Computed values

- IrMnCaO4 [P2/m]: r²SCAN net magnetic moment 0.57 μB per atom
- GaIrCa2O6 [C2/m]: rMS-RPBEl net magnetic moment 0.20 μB per atom
- InNiO3 [R3c], (11-20) surface, 10.4 Å film: r²SCAN net magnetic moment 0.20 μB per atom
- double perovskite NbHoBa2O6(110) surface, 5.9-Å-thick slab: r²SCAN net magnetic moment 0.40 μB per atom
- CuNiCo4(11-20) surface [P3m1], 6.1-Å-thick slab: HSE06 (remark: doubtful: the run may have ended in a false, metastable or unconverged electronic or spin state) net magnetic moment 1.43 μB per atom
- β-Co2As2O7(110) surface, 14.9-Å-thick slab: HSE06 net magnetic moment 0.55 μB per atom
- AlMo4S8(001) surface [I-4m2], 14.5-Å-thick slab: PBEsol net magnetic moment 0.01 μB per atom
- Ni2Pt, (010) surface slab, ~11 Å thick, outermost Ni replaced by Pd: LDA net magnetic moment 0.48 μB per atom
- Cr2WMoN4 [P-6m2], (11-20) surface, 7.0 Å film: r²SCAN (remark: doubtful) net magnetic moment 0.76 μB per atom
- Cu5Co2(11-20) surface [R-3m], 6.2-Å-thick slab: PBEsol net magnetic moment 0.48 μB per atom
- AuPt2, (0001) surface slab, roughly 14 Å in thickness, a {111} face of the cubic parent, outermost platinum substituted with nickel: HLE17 net magnetic moment 0.23 μB per atom
- Ni2Pd13(100) surface [P-1], 9.3-Å-thick slab: PBEsol net magnetic moment 0.41 μB per atom
- GaCo4Sc5 [P4/mmm]: HSE06 (remark: doubtful) net magnetic moment 0.15 μB per atom
- GdBiS3 [Cm]: HSE06 net magnetic moment 1.40 μB per atom
- NbMnCdZnO6 [P1]: r2SCAN+rVV10 net magnetic moment 0.40 μB per atom
- KRuTeO6 [P312], (11-20) surface, 10.4 Å film: HSE06 (remark: not the ground state) net magnetic moment 0.22 μB per atom
- Co4ScSb2(100) surface [P42/mnm], 7.3-Å-thick slab: HSE06 net magnetic moment 1.06 μB per atom
- NiNaO6I(11-20) surface [P312], 7.4-Å-thick slab: HISS net magnetic moment 0.15 μB per atom
- Co3Sc2Si(10-10) surface [P63/mmc], 8.6-Å-thick slab: HISS net magnetic moment 0.62 μB per atom
- NpNa4O5 [I4/m]: PBEsol net magnetic moment 0.10 μB per atom
- Co2Pd [P-62m], (10-10) surface, 15.5 Å film: PBEsol net magnetic moment 1.32 μB per atom
- perovskite MnGdO3: PBEsol (remark: not the ground state) net magnetic moment 2.15 μB per atom
- VGdO4(001) surface [I41/a], 11.3-Å-thick slab: PBEsol net magnetic moment 1.17 μB per atom
- NiPt2CoFe6 [P4mm]: r2SCAN+rVV10 net magnetic moment 2.12 μB per atom
- Fe9Y2Lu [R-3m]: PBEsol net magnetic moment 1.21 μB per atom
- CoW(11-20) surface [R-3m], 8.0-Å-thick slab: optB88-vdW net magnetic moment 0.32 μB per atom
- Ni3Co8 [C2/m]: PBEsol net magnetic moment 1.36 μB per atom
- Ni4Pd5 [Immm]: r²SCAN net magnetic moment 0.59 μB per atom
- Co3V(111) surface [Pm-3m], 6.0-Å-thick slab: r²SCAN (remark: doubtful) net magnetic moment 0.60 μB per atom
- SrMnRhGe2 [I-4m2], (100) surface, 4.1 Å film: HSE06 net magnetic moment 0.85 μB per atom
- ordered FeSc2Si0.5Ge1.5 [Cm]: HSE06 net magnetic moment 0.46 μB per atom
- AlCo(001) surface [P213], 9.1-Å-thick slab: r²SCAN net magnetic moment 0.40 μB per atom